First-principles data

DFT-PBEsol gives Au2LaO4Sc in C2/m, #12 (remark: doubtful) a hole mass (harmonic mean over directions) of 0.858 m_e. DFT-HSE06 gives Cs2Na3Br5 in C2/m a computed smallest direct gap of 5.042 eV. HSE12 predicts that AsBiCaO6 in P312, #149 has a mean electron effective mass of 0.45 electron masses. MACE-MPA-0+D3(BJ) (machine-learned potential) gives Cd2Mg3S6Zn in P3m1, #156 (remark: without LO-TO splitting) a highest zone-center phonon frequency of 384 cm⁻¹. DFT-r2SCAN predicts that ordered Sc0.4In0.2Ga0.4N in P-1, #2 has a computed smallest direct gap of 2.352 eV. DFT-HSE06 gives BaPd2Sb2Zr in P-3m1, #164 ((0001)-plane biaxial strain: -1.5%) a computed band gap of 0.00 eV. DFT-r2SCAN gives Mn3NbTi2 in P4/mmm, #123 a computed band gap of 0.00 eV. DFT-r2SCAN gives HfTiCu in P4/nmm (-1.5% biaxial strain in the (110) plane) a strain normal to the (110) plane of 1.518 %. DFT (LDA) gives AlCu2Rh2Ti3 in Pmm2, #25 a density of states within about 0.2 eV of the Fermi level of 0.912 states/eV per atom. PET-MAD-S 1.6 (machine-learned potential) predicts that B6Ta4V in Cmmm, #65 has a bulk modulus of 247 GPa. DFT-HSE06 gives Hf5CoZn4 in P4/mmm a density of states within about 0.2 eV of the Fermi level of 0.355 states/eV per atom. DFT-r2SCAN predicts that CoIr7 in I4/mmm, #139 has a net magnetic moment of 0.00 μB per atom. rVV10 gives C8H20AsLiO4 in C2/c, #15 (at 3 gigapascals) a lowest optical phonon at the zone centre (negative if imaginary) of 44.46 cm⁻¹. HSE06+BSE predicts that Li3N in Pm-3m, #221 has a median energy of the optical transitions of 3.163 eV. r2SCAN+rVV10+SOC predicts that ordered Mg0.25Hg0.5Zn0.25Te in P-4m2, #115 (uniaxial strain ε = +0.5% along [001]) has a mean electron effective mass of 0.06 electron masses. DFT-r2SCAN gives Au3CuZr2 in P4mm, #99 a computed band gap of 0.00 eV. DFT-PBEsol gives MnPt2Zn in R-3m a formation energy of -0.39 eV per atom. AM05 gives Ni4Zr3 in I4/mmm, #139 a density of states within about 0.2 eV of the Fermi level of 0.873 states/eV per atom. HSE06+D3 gives C8H2F4S4 in C2/m, #12 (at 4.5 gigapascals) a volume of 13.4 Å³ per atom. BLYP gives LaSeTeTl in R3m, #160 an elastic constant C13 of 12.89 GPa, an elastic constant C33 of 31.81 GPa, an elastic constant C44 of 12.08 GPa, a Poisson's ratio (Hill average) of 0.252, a longitudinal speed of sound in a polycrystal of 2.635 km/s and a transverse speed of sound in a polycrystal of 1.518 km/s. AM05 predicts that Nb6Re7 in R-3m, #166 has a density of states within about 0.4 eV of the Fermi level of 0.960 states/eV per atom. DFT-HSE06 gives Ta5Cr3 in P4/mmm a lowest optical phonon at the zone centre (negative if imaginary) of -65.76 cm⁻¹. SCC-DFTB+LJ (tight binding) gives n-butane (C4H10) a computed smallest direct gap of 13.14 eV. MACE-MPA-0 (machine-learned potential) gives ordered Cd0.25Zn0.75O in P-4m2, #115 an elastic constant C44 of 46.31 GPa, a Poisson's ratio (Hill average) of 0.371, a longitudinal speed of sound in a polycrystal of 5.239 km/s, a transverse speed of sound in a polycrystal of 2.371 km/s and an elastic Debye temperature of 334.7 K. DFT-r2SCAN gives cubic Cl3CsMn ((001)-plane biaxial strain: -3%) a largest spin moment on one atom of 4.321 μB. PET-OMat-S (machine-learned potential) predicts that InN2STi4 in P-6m2, #187 has an elastic constant C44 of 103.8 GPa, a Poisson's ratio (Hill average) of 0.235, a longitudinal speed of sound in a polycrystal of 6.885 km/s, a transverse speed of sound in a polycrystal of 4.051 km/s and an elastic Debye temperature of 562.3 K. DFT-PBEsol gives Zr2OsCo in R-3m (+3% biaxial strain in the (110) plane) (remark: not the ground state) a computed band gap of 0.00 eV. v2-sregTM gives ordered Ba0.5Ca0.5HfO3 in P4/mmm, #123 a mean electron effective mass of 0.49 electron masses. rev-vdW-DF2 predicts that 1T-HfTe2 in P-3m1 (+1.6% uniaxial strain along [11-20]) has a density of states within about 0.2 eV of the Fermi level of 0.282 states/eV per atom, a mean Fermi velocity of 4.390 10⁵ m/s, an energy relative to the unstrained cell of 1.501 meV/atom and a uniaxial stress, positive in tension of 1.072 GPa. WC predicts that TaPt7 in C2/m (remark: doubtful: it includes the strain energy of another functional's geometry) has a formation energy of -0.41 eV per atom. DFT-PBEsol predicts that BaCa3Sr2 in P4/mmm, #123 ((100)-plane biaxial strain: +2%) has a volume of 47.2 Å³ per atom. DFT-r2SCAN gives Cs2I6Mo in P-3m1, #164 (using the Cs2UI6 cell parameters) a computed band gap of 0.00 eV.